Calculated properties

- non-crystalline In–Ga–Zn oxide with [In]:[Ga]:[Zn] = 3:1:2, O atom (bonded to 2 In, 1 Ga and 1 Zn; 2.67 Å from the defect) at an O vacancy holding two H (charge 0; as two H on metals; the missing O was bonded to 2 In and 1 Ga; nearest metals In at 1.8 Å, Ga at 2.1 Å, In at 2.4 Å, Ga at 3.1 Å and Zn at 3.4 Å): r²SCAN (remark: such values missed their lab check; a learned potential made the glass; includes a lasting rearrangement of the glass) C_Q(¹⁷O) -2.21 MHz, quadrupolar asymmetry 0.68
- amorphous form of HfF4, reaction HfCl2* + F* + HCl(g) → HfCl3* + HF(g) at a top Hf atom (originally bonded to 6 F), surface area of 1.39 nm² per cell: ωB97M-V//r²SCAN+rVV10 (remark: not checked against measurements; a state may be metastable; one site of one small amorphous model) ΔE of ligand uptake 0.43 eV
- bare tungsten(110), reaction [C4H12NSi]* + MoCp2H2 → H* + [C4H12NSi]MoH(C5H5)2* (MoCp2H2 = bis(cyclopentadienyl)dihydridomolybdenum) at a full inhibitor layer of bis(dimethylamino)dimethylsilane (bound by SiMe2(NMe2)2 → SiC4H12N* + C2H6N*; 1.3 per nm²), A = 1.48 nm² per cell: r²SCAN+rVV10 (remark: not checked against measurements; other bonds change too) E(adsorbed products) − E(separated reactants) -0.30 eV
- amorphous SiO2 with 4.1 OH per nm², C atom (in C6H16HfN2; bonded to 3 H and C; one of 2 alike) of the adsorbed product of the step O-H* + O-Hf(NEtMe)3* → (O)2Hf(NEtMe)2* + HNEtMe (earlier: Hf(NEtMe)4 binds at O-H and loses NEtMe as HNEtMe), coverage 0.69 per nm²: r²SCAN on r²SCAN+rVV10 geometries (remark: one small patch, and a learned potential made the glass; the surface is metastable, as it has a lower form; the product may have lower forms) Bader effective charge of carbon in the ground state 0.04 e, final-state Bader charge of C, including the core-hole charge -1.10 e, Bader electrons gained by the adsorbate upon core-hole creation (overestimates the charge transfer) 0.07, range of initial-state C 1s core-level shifts among like atoms (max − min) 0.20 eV